First-principles data

amorphous InGaZnO4 generated with a cooling rate of 270 K/ps, O atom (bonded to 2 In and 2 Zn; 3.14 Å from the defect) at an O vacancy holding two H (charge +2; as one H on metal and a hydroxyl; the missing O was bonded to 3 Zn; nearest metals Zn at 1.8 Å, Zn at 2.2 Å, Zn at 2.5 Å, Zn at 3.2 Å and In at 3.7 Å) by HSE06 on r²SCAN geometries (remark: such values missed their lab check; a learned potential made the glass) => ¹⁷O quadrupole coupling constant (C_Q) -2.29 MHz